When clinohedrite (CaZnSiO₄·H₂O) is calculated with DFT (r2SCAN), the position of the hole polaron level relative to the valence band edge is 2.11 eV and the stabilisation energy of the self-trapped hole relative to the delocalised hole is 0.81 eV.

We ran DFT (r2SCAN) on Ruddlesden-Popper barium orthoplumbate and found that its position of the hole polaron level relative to the valence band edge is 1.37 eV and its stabilisation energy of the self-trapped hole relative to the delocalised hole is 0.316 eV.

When BiScO₄ (P2/c) is calculated with DFT (r2SCAN), the position of the hole polaron level relative to the valence band edge is 1.24 eV and the stabilisation energy of the self-trapped hole relative to the delocalised hole is 0.434 eV.

We ran DFT (r2SCAN) on PrHf₂F₁₁ (Ibam) and found that its position of the hole polaron level relative to the valence band edge is 4.82 eV and its stabilisation energy of the self-trapped hole relative to the delocalised hole is 1.94 eV.